Simulation summary

formula & space group & system & functional & result \\
\hline
CdSn$_2$Se$_2$Te & P3m1 & +3% biaxial strain in the (0001) plane & DFT (r2SCAN) & softest optical mode frequency at q = 0 (negative if unstable) -46.54 1/cm \\
Rh$_2$IrSb & I4/mmm & - & DFT (r2SCAN) & softest optical mode frequency at q = 0 (negative if unstable) 84.48 1/cm \\
Zr$_2$Ir$_3$Cd$_2$ & R$\bar{3}$m & - & DFT-PBEsol & softest optical mode frequency at q = 0 (negative if unstable) 70.51 1/cm \\
Hg3PI3 & Pm & - & DFT-PBEsol & softest optical mode frequency at q = 0 (negative if unstable) 18.08 1/cm \\
CdHg$_2$Zn$_2$Se$_5$ & R3m & - & SevenNet-l3i5 (machine-learned potential) & softest optical mode frequency at q = 0 (negative if unstable) 19.69 1/cm \\
SrPt5 & P6/mmm & -2.4% biaxial strain in the (10-10) plane & DFT (r2SCAN) & softest optical mode frequency at q = 0 (negative if unstable) 64.28 1/cm \\
LuCoC$_2$ & Amm2 & +0.75% shear strain between [001] and [010] & DFT (r2SCAN) & softest optical mode frequency at q = 0 (negative if unstable) 171.9 1/cm \\
Ti$_4$AlO$_2$S & P$\bar{6}$m2 & - & hybrid DFT (HSE06) & softest optical mode frequency at q = 0 (negative if unstable) 124.6 1/cm \\
CdIn$_4$P$_4$Se & R3m & - & hybrid DFT (HSE06) & softest optical mode frequency at q = 0 (negative if unstable) 34.36 1/cm \\
AgCuIn$_2$Te$_4$ & I$\bar{4}$2m & - & DFT-PBEsol & softest optical mode frequency at q = 0 (negative if unstable) 36.70 1/cm; orientation-averaged phonon thermal conductivity at room temperature 4.123 W/m-K; κ$_{ph}$(300 K) perpendicular to the c axis 4.284 W/m-K; lattice thermal conductivity in the c direction at room temperature 3.800 W/m-K; average κ$_L$ at room temperature (isotopically pure) 4.153 W/m-K \\
GaAl3SbAs3 & R3m & - & DFT (LDA) & softest optical mode frequency at q = 0 (negative if unstable) 45.34 1/cm \\
PbCd$_3$SSe$_3$ & Pmm2 & - & PET-OMat-S (machine-learned potential) & softest optical mode frequency at q = 0 (negative if unstable) 11.02 1/cm \\
L12 PdCu$_3$ & Pm$\bar{3}$m & at 3 GPa & DFT (LDA) & softest optical mode frequency at q = 0 (negative if unstable) 160.1 1/cm \\
BaSr$_2$NiO$_4$ & C2/c & at 5 GPa & hybrid DFT (HSE06) & softest optical mode frequency at q = 0 (negative if unstable) -466.9 1/cm \\
Sn$_6$S$_5$Se & P$\bar{3}$m1 & on the lattice of Pb6S5Se & MACE-MPA-0 (machine-learned potential) & softest optical mode frequency at q = 0 (negative if unstable) -98.46 1/cm \\
PtAl$_4$Ge & P4/mmm & - & PET-OMat-S (machine-learned potential) & softest optical mode frequency at q = 0 (negative if unstable) 92.84 1/cm \\
Na2CdZnF6 & Fm-3m & - & PET-MAD-S 1.6 (machine-learned potential) & softest optical mode frequency at q = 0 (negative if unstable) -141.2 1/cm \\
VGeP & I4mm & - & N12 & softest optical mode frequency at q = 0 (negative if unstable) 192.5 1/cm \\
RhAsTe & P2$_1$3 & - & DFT (LDA) & softest optical mode frequency at q = 0 (negative if unstable) 101.5 1/cm; signed birefringence (n$_ε$ − n$_ω$) 0.000 \\
Zr2Si2TeSe & P4mm & - & DFT-PBEsol & softest optical mode frequency at q = 0 (negative if unstable) 93.35 1/cm \\
SnGeSe$_4$ & C2/m & +1.5% biaxial strain in the (100) plane & optB88-vdW & softest optical mode frequency at q = 0 (negative if unstable) 56.99 1/cm \\
LuBrI$_2$ & P2$_1$/m & +0.75% biaxial strain in the (010) plane & HSE06+D3(BJ) & softest optical mode frequency at q = 0 (negative if unstable) 37.06 1/cm \\
paramelaconite (Cu$_4$O$_3$) & - & - & MACE-MPA-0 (machine-learned potential) & softest optical mode frequency at q = 0 (negative if unstable) 25.95 1/cm \\
PtSSe & C2/m & - & optPBE-vdW & softest optical mode frequency at q = 0 (negative if unstable) 93.35 1/cm \\
Mg$_2$BeHg$_3$Se$_3$Te$_3$ & Cm & - & PET-MAD-S 1.6 (machine-learned potential) & softest optical mode frequency at q = 0 (negative if unstable) 25.39 1/cm \\
LuAlNb$_2$O$_8$ & Cm & - & DFT-PBEsol & softest optical mode frequency at q = 0 (negative if unstable) 83.10 1/cm; mean electronic dielectric constant ε$_∞$ 4.365; direction-averaged n(0) 2.089 \\
BaSnF6 & Fm-3m & +1.6% biaxial strain in the (001) plane & DFT-PBEsol & softest optical mode frequency at q = 0 (negative if unstable) 37.08 1/cm; mean electronic dielectric constant ε$_∞$ 1.870; direction-averaged n(0) 1.367; signed birefringence (n$_ε$ − n$_ω$) 0.004 \\
AgLiCdO$_2$ & P3m1 & - & MACE-MPA-0 (machine-learned potential) & softest optical mode frequency at q = 0 (negative if unstable) 47.02 1/cm \\
K$_2$MgTe$_2$ & Ibam & - & DFT-PBEsol & softest optical mode frequency at q = 0 (negative if unstable) 43.59 1/cm; mean electronic dielectric constant ε$_∞$ 4.377; direction-averaged n(0) 2.092 \\
TaRu$_2$In & Fm$\bar{3}$m & - & hybrid DFT (HSE06) & softest optical mode frequency at q = 0 (negative if unstable) 146.4 1/cm \\
GaAl$_2$BN$_4$ & I$\bar{4}$2m & at 9 GPa & DFT (r2SCAN) & softest optical mode frequency at q = 0 (negative if unstable) 276.3 1/cm; orientation-averaged phonon thermal conductivity at room temperature 97.72 W/m-K; κ$_{ph}$(300 K) perpendicular to the c axis 104.4 W/m-K; average κ$_L$ at room temperature (isotopically pure) 103.1 W/m-K \\
YScGe2O7 & C2 & -2.4% biaxial strain in the (001) plane & hybrid DFT (HSE06) & softest optical mode frequency at q = 0 (negative if unstable) 74.76 1/cm \\